Simulation summary

a-InGaZnO₄ at a low density of 4.75 g/cm³, O atom (bonded to 2 In and 1 Zn; 3.94 Å from the defect) at an O vacancy holding one H (charge +1; as H on metal; the missing O was bonded to 2 In and 1 Ga; nearest metals Ga at 1.7 Å, In at 2.0 Å, In at 2.4 Å, Ga at 3.3 Å and Zn at 3.8 Å) / LAK on r²SCAN geometries (remark: such values missed their lab check; a learned potential made the glass) / ¹⁷O quadrupole coupling C_Q (eQV_zz/h) 4.07 MHz